1. fully NH-covered TiN(111), with NH on the N sites that continue the bulk lattice, Ti atom (in C7H13N2Ti; bonded to 2 N and 5 C, and to N of the surface) of the adsorbed product of the step N-Ti(C5H5)(NMe2)2* + NH3 → N-Ti(C5H5)(NH2)(NMe2)* + HNMe2 (earlier: TiCp(NMe2)3 binds at N-H and loses NMe2 as HNMe2), coverage 1.08 per nm²: r²SCAN+rVV10 (remark: an idealized termination; the product may have lower forms) shortest Ti–N bond length 1.93 Å, maximum Ti–N bond length 2.00 Å, shortest Ti–C bond length 2.39 Å, maximum Ti–C bond length 2.51 Å, titanium–nitrogen bond distance to the surface 1.94 Å, vertical position with respect to the top non-H surface atom prior to adsorption 2.1 Å